DFT results

## the reaction CuH* → Cu* + H* on Al/Cu-terminated θ-CuAl2(101)
harmonic transition-state theory on optB88-vdW//rev-vdW-DF2 results
remark: the same calculation in rev-vdW-DF2 missed its lab check on barriers
log10 k_fwd (s⁻¹) at 200 °C: 12.0
log10 k_fwd (s⁻¹) at 300 °C: 12.2
log10 k_fwd (s⁻¹) at 400 °C: 12.3
log10(k_rev/s⁻¹) at 300 °C, per site at unit coverages: 10.9

## POF3(a) → PF3(a) + O(a) on the Rh(100) facet
harmonic transition-state theory on rev-vdW-DF2 results
remark: this method missed its lab check on barriers
log10 k_fwd (s⁻¹) at 200 °C: 11.4
log10 k_fwd (s⁻¹) at 300 °C: 11.7
log10 k_fwd (s⁻¹) at 400 °C: 11.9
log10(k_rev/s⁻¹) at 300 °C, per site at unit coverages: 6.7
log10 of the reactive sticking probability at 300 °C: 0.0

## reaction IrCp(CO)2* → Ir(cyclo[CCHCHCHCH])(CO)2* + H* on Ir(111) precovered with 3.7 NH per nm², 1.61 nm² cell
harmonic transition-state theory on r2SCAN+rVV10//rev-vdW-DF2 results
remark: the same calculation in rev-vdW-DF2 missed its lab check on clean surfaces' barriers; an adsorbate's ring lies on the surface, and has nearly left its metal; the layer has a lower arrangement that the search missed; the layer rearranges into a higher form than its reference, and a lower one may exist; the search may have missed a lower arrangement of the layer; may be too fast, as any rise to the separated fragments isn't counted
log10 k_fwd (s⁻¹) at 200 °C: 6.0
log10 k_fwd (s⁻¹) at 300 °C: 7.3
log10 k_fwd (s⁻¹) at 400 °C: 8.2

## elementary step SiH2I2* → SiH2I* + I* on tetragonal WSi2(112) (Si termination) with N(CH3)2 pre-adsorbed at 4.0 per nm², 1.24 nm² cell
harmonic transition-state theory on r2SCAN+rVV10//rev-vdW-DF2 results
remark: the same calculation in rev-vdW-DF2 missed its lab check on clean surfaces' barriers; the barrier may be too high, as the path starts above the reactants' lowest state; the saddle has no imaginary mode on a rigid slab; the layer rearranges into a higher form than its reference, and a lower one may exist
log10 k_fwd (s⁻¹) at 200 °C: 3.8
log10 k_fwd (s⁻¹) at 300 °C: 5.2
log10 k_fwd (s⁻¹) at 400 °C: 6.2
log10(k_rev/s⁻¹) at 300 °C, per site at unit coverages: -3.4
log10 of the probability of reaction per impinging gas molecule at 300 °C, provided the layer does not block it: -8.2

## H transfer from adsorbed SiH2OH to the Mo/Si-terminated tetragonal MoSi2(110) surface to give SiHOH* and H*
harmonic transition-state theory on r2SCAN+rVV10//rev-vdW-DF2 results
remark: the same calculation in rev-vdW-DF2 missed its lab check on barriers
log10 k_fwd (s⁻¹) at 200 °C: 4.5
log10 k_fwd (s⁻¹) at 300 °C: 6.1
log10 k_fwd (s⁻¹) at 400 °C: 7.2
log10(k_rev/s⁻¹) at 300 °C, per site at unit coverages: 3.6

## step HCOOH* → CHOH* + O* on DMBD-precovered Ru(0001) (1.3 DMBD/nm²), 1.59 nm² cell, dmbd: 2,3-dimethylbutadiene
harmonic transition-state theory on RPBE//rev-vdW-DF2 results
log10 k_fwd (s⁻¹) at 200 °C: 2.4
log10 k_fwd (s⁻¹) at 300 °C: 4.1
log10 k_fwd (s⁻¹) at 400 °C: 5.3

## the reaction Mo(CH2CHCH2)Cp(CO)2* + O* → Mo(CH2CHCH2)(CO)2* + cyclo[CH(O)CHCHCHCH]* on Mo(110) precovered with 9.1 O per nm², 1.75 nm² cell
harmonic transition-state theory on r2SCAN+rVV10//rev-vdW-DF2 results
remark: the same calculation in rev-vdW-DF2 missed its lab check on clean surfaces' barriers; the layer rearranges into a higher form than its reference, and a lower one may exist; the barrier may be too low, as DFT didn't follow the whole path; only an estimate, as no saddle converged; may be too fast, as any rise to the separated fragments isn't counted
log10 k_fwd (s⁻¹ per site, unit coverages) at 200 °C: -29.3
log10 k_fwd (s⁻¹ per site, unit coverages) at 300 °C: -21.7
log10 k_fwd (s⁻¹ per site, unit coverages) at 400 °C: -16.3

## reaction Si2Cl6* → 2 SiCl3* on Ni-terminated δ-Ni2Si(100) (axes b < a < c) precovered with 1.9 CH2CHCH2 per nm², 1.05 nm² cell
harmonic transition-state theory on optB88-vdW//rev-vdW-DF2 results
remark: the same calculation in rev-vdW-DF2 missed its lab check on clean surfaces' barriers; the barrier may be too high, as the path starts above the reactants' lowest state; the layer rearranges into a higher form than its reference, and a lower one may exist; may be too fast, as any rise to the separated fragments isn't counted
log10 k_fwd (s⁻¹) at 200 °C: -0.8
log10 k_fwd (s⁻¹) at 300 °C: 1.8
log10 k_fwd (s⁻¹) at 400 °C: 3.6
log10 of the probability of reaction per impinging gas molecule at 300 °C, provided the layer does not block it: -6.1

## reaction SiH3CH3* → SiH2CH3* + H* on Si-terminated C54-TiSi2(111) precovered with 3.9 (Cp) per nm², 1.82 nm² cell
harmonic transition-state theory on RPBE//rev-vdW-DF2 results
remark: the layer has a lower arrangement that the search missed; the reactant is unbound in this method, so this means little
log10 k_fwd (s⁻¹) at 200 °C: -8.3
log10 k_fwd (s⁻¹) at 300 °C: -5.0
log10 k_fwd (s⁻¹) at 400 °C: -2.7

## the reaction CH3NH2* → CH3* + NH2* on Al/Cu-terminated η2-CuAl(001) (axes b < c < a)
harmonic transition-state theory on r2SCAN+rVV10//rev-vdW-DF2 results
remark: the same calculation in rev-vdW-DF2 missed its lab check on barriers
log10 k_fwd (s⁻¹) at 200 °C: -7.4
log10 k_fwd (s⁻¹) at 300 °C: -3.8
log10 k_fwd (s⁻¹) at 400 °C: -1.3
log10(k_rev/s⁻¹) at 300 °C, per site at unit coverages: -13.0
log10 of the reactive sticking probability at 300 °C: -8.2

## AlH2Cl(ads) → AlH2(ads) + Cl(ads) on Al-terminated D023-ZrAl3(110)
harmonic transition-state theory on rev-vdW-DF2 results
remark: this method missed its lab check on barriers
log10 k_fwd (s⁻¹) at 200 °C: 9.6
log10 k_fwd (s⁻¹) at 300 °C: 10.1
log10 k_fwd (s⁻¹) at 400 °C: 10.5
log10(k_rev/s⁻¹) at 300 °C, per site at unit coverages: 10.9
log10 of the reactive sticking probability at 300 °C: 0.0

## NiCl(a) → Ni(a) + Cl(a) dissociation step on the Al-terminated NiAl(100) facet
harmonic transition-state theory on rev-vdW-DF2 results
remark: this method missed its lab check on barriers
log10 k_fwd (s⁻¹) at 200 °C: 9.2
log10 k_fwd (s⁻¹) at 300 °C: 9.8
log10 k_fwd (s⁻¹) at 400 °C: 10.2
log10(k_rev/s⁻¹) at 300 °C, per site at unit coverages: 9.5

## the reaction Ti(CH3)Cl3* → Ti(CH2)Cl3* + H* on Al-terminated γ-TiAl(110) precovered with 8.8 CH3 per nm², 1.37 nm² cell
harmonic transition-state theory on r2SCAN+rVV10//rev-vdW-DF2 results
remark: the same calculation in rev-vdW-DF2 missed its lab check on clean surfaces' barriers; the surface itself rearranges; the layer has a lower arrangement that the search missed; the search may have missed a lower arrangement of the layer; may include a further rebuilding of the surface; the layer is metastable; only an estimate, as no saddle converged; the slab's lower magnetic state isn't used; may be too fast, as any rise to the separated fragments isn't counted
log10 k_fwd (s⁻¹) at 200 °C: 0.2
log10 k_fwd (s⁻¹) at 300 °C: 2.5
log10 k_fwd (s⁻¹) at 400 °C: 4.1

## SiH4* dissociation to SiH3* + H* on the (111) face of Si-terminated NiSi2 carrying 7.8 CO per nm², 1.15 nm² cell
harmonic transition-state theory on r2SCAN+rVV10//rev-vdW-DF2 results
remark: the same calculation in rev-vdW-DF2 missed its lab check on clean surfaces' barriers; the surface itself rearranges; the layer rearranges into a lower form than its reference; an adsorbed state may be short-lived; the layer has a lower arrangement that the search missed; counts from the reactant's rearranged layer; the top may be too high, as its layer is in a higher form than the reactant's; the layer is metastable; only an estimate, as no saddle converged
log10 k_fwd (s⁻¹) at 200 °C: 4.3
log10 k_fwd (s⁻¹) at 300 °C: 5.6
log10 k_fwd (s⁻¹) at 400 °C: 6.6

## reaction Al(N(CH3)2)3* → Al(N(CH3)2)2* + N(CH3)2* on Al-terminated RuAl(100) precovered with 1.9 dmbd per nm², 1.61 nm² cell, dmbd: 2,3-dimethylbutadiene
harmonic transition-state theory on RPBE//rev-vdW-DF2 results
remark: the layer rearranges into a higher form than its reference, and a lower one may exist; may be too fast, as any rise to the separated fragments isn't counted; the reactant is unbound in this method, so this means little
log10 k_fwd (s⁻¹) at 200 °C: -26.0
log10 k_fwd (s⁻¹) at 300 °C: -19.9
log10 k_fwd (s⁻¹) at 400 °C: -15.7

## decomposition of chemisorbed or physisorbed SiHI2 to surface-bound SiHI and I on Co/Si-terminated CoSi2(110)
harmonic transition-state theory on r2SCAN+rVV10//rev-vdW-DF2 results
remark: the same calculation in rev-vdW-DF2 missed its lab check on barriers
log10 k_fwd (s⁻¹) at 200 °C: 12.1
log10 k_fwd (s⁻¹) at 300 °C: 12.2
log10 k_fwd (s⁻¹) at 400 °C: 12.2
log10(k_rev/s⁻¹) at 300 °C, per site at unit coverages: 8.6

## scission of surface-bound Hf(HCl)(NH2)Cl into surface-bound Hf(NH2)Cl and HCl on the Hf/N termination of HfN(100)
harmonic transition-state theory on RPBE//rev-vdW-DF2 results
remark: freeing the products takes more than this barrier; a reactant or product has no intact minimum; further bonds break past the saddle
log10 k_fwd (s⁻¹) at 200 °C: 12.1
log10 k_fwd (s⁻¹) at 300 °C: 12.2
log10 k_fwd (s⁻¹) at 400 °C: 12.2

## scission of surface-bound Ti(C6H6)2(NH3) into surface-bound Ti(C6H6)2 and NH3 on the N/Ti termination of TiN(100)
harmonic transition-state theory on rev-vdW-DF2 results
remark: this method missed its lab check on barriers
log10 k_fwd (s⁻¹) at 200 °C: 10.8
log10 k_fwd (s⁻¹) at 300 °C: 11.1
log10 k_fwd (s⁻¹) at 400 °C: 11.4
log10(k_rev/s⁻¹) at 300 °C, per site at unit coverages: 3.0

## reaction EtCpH* → (EtCp)* + H* on Al-terminated Ni2Al3(10-11), EtCpH: 1-ethylcyclopentadiene
harmonic transition-state theory on r2SCAN+rVV10//rev-vdW-DF2 results
remark: the same calculation in rev-vdW-DF2 missed its lab check on barriers
log10 k_fwd (s⁻¹) at 200 °C: 8.1
log10 k_fwd (s⁻¹) at 300 °C: 9.1
log10 k_fwd (s⁻¹) at 400 °C: 9.8
log10(k_rev/s⁻¹) at 300 °C, per site at unit coverages: 5.5
log10 of the reactive sticking probability at 300 °C: 0.0

## elementary step NH3(ads) + I(ads) → NH2(ads) + HI(ads) on the Si-terminated (110) surface of Mo5Si3
harmonic transition-state theory on RPBE//rev-vdW-DF2 results
log10 k_fwd (s⁻¹ per site, unit coverages) at 200 °C: -6.5
log10 k_fwd (s⁻¹ per site, unit coverages) at 300 °C: -3.2
log10 k_fwd (s⁻¹ per site, unit coverages) at 400 °C: -0.8
log10(k_rev/s⁻¹) at 300 °C, per site at unit coverages: 7.3

## the reaction CoCp2* → Co(Cp)* + (Cp)* on Co/Si-terminated CoSi(100) precovered with 10.2 H per nm², 1.56 nm² cell
harmonic transition-state theory on RPBE//rev-vdW-DF2 results
remark: includes a transfer of charge that depends on the cell, and is probably overstated; a lower path may have been missed; DFT didn't follow the whole path; may be too fast, as any rise to the separated fragments isn't counted
log10 k_fwd (s⁻¹) at 200 °C: -5.7
log10 k_fwd (s⁻¹) at 300 °C: -2.5
log10 k_fwd (s⁻¹) at 400 °C: -0.3

## the reaction Ni(CH3C(O)CHC(CH2)O)* → Ni* + CH3C(O)CHC(CH2)O* on Ni/Si-terminated NiSi(010) (axes b < a < c)
harmonic transition-state theory on optB88-vdW//rev-vdW-DF2 results
remark: the same calculation in rev-vdW-DF2 missed its lab check on barriers
log10 k_fwd (s⁻¹) at 200 °C: 11.8
log10 k_fwd (s⁻¹) at 300 °C: 12.1
log10 k_fwd (s⁻¹) at 400 °C: 12.4
log10(k_rev/s⁻¹) at 300 °C, per site at unit coverages: 5.2

## the reaction Si3H8* → SiH3SiH2SiH2* + H* on Si-terminated IrSi(011) (axes b < a < c) precovered with 8.9 Cl per nm², 1.57 nm² cell
harmonic transition-state theory on rev-vdW-DF2 results
remark: this method missed its lab check on clean surfaces' barriers; the saddle has no imaginary mode on a rigid slab; DFT didn't follow the whole path
log10 k_fwd (s⁻¹) at 200 °C: 7.2
log10 k_fwd (s⁻¹) at 300 °C: 7.8
log10 k_fwd (s⁻¹) at 400 °C: 8.2
log10(k_rev/s⁻¹) at 300 °C, per site at unit coverages: -0.9

## MoO2Br2(a) → MoO2Br(a) + Br(a) on Si-terminated Mo3Si(110) predosed to a coverage of 5.9 I atoms/nm², 1.35 nm² cell
harmonic transition-state theory on optB88-vdW//rev-vdW-DF2 results
remark: the same calculation in rev-vdW-DF2 missed its lab check on clean surfaces' barriers; the layer rearranges into a higher form than its reference, and a lower one may exist; the barrier may be far too high, as the path may not begin at the reactant's lowest pose; only an estimate, as no saddle converged; may be too fast, as any rise to the separated fragments isn't counted
log10 k_fwd (s⁻¹) at 200 °C: 8.5
log10 k_fwd (s⁻¹) at 300 °C: 9.2
log10 k_fwd (s⁻¹) at 400 °C: 9.7